Calculated properties

Calculations on RbCeS$_{2}$ [#166] with PBEsol yield a magnetization M of 0.25 μB/atom.
With HSE06, we obtain for Gd$_{3}$CuO$_{6}$ [#2] a magnetization M of 2.10 μB/atom.
With LDA, we obtain for the (311) surface plane of MoO$_{2}$ [#225] (8.9 Å slab) (remark: doubtful) a magnetization M of 0.20 μB/atom.
With PBEsol, we obtain for a (11-20) film of RbRuF6 (about 8 Å thick, with Br for the outermost F) a magnetization M of 0.38 μB/atom.
With BLYP+SOC, we obtain for the (001) surface plane of MnSi$_{2}$ [#139] (14.6 Å slab) a magnetization M of 0.16 μB/atom.
Calculations on Fe3HoBC [P63/mmc] with PBEsol yield a magnetization M of 1.04 μB/atom.
Calculations on NaLiNiO$_{2}$ [#156] with LDA yield a magnetization M of 0.40 μB/atom.
Calculations on TiCrIrZn [#216] with HSE06 yield a magnetization M of 0.75 μB/atom.